DFT results

alpha-quartz germanium dioxide, Hf substitutional on Ge, charge +1, spin 1/2, about C1 symmetry, nucleus: Ge with 4 O at 1.72 to 1.74 Å, 4.33 Å from the atom with the most spin by DD-PBE0 on HSE06 geometries (remark: the sign means little, as η is near 1) => nuclear quadrupole coupling constant CQ of ⁷³Ge -11.0 MHz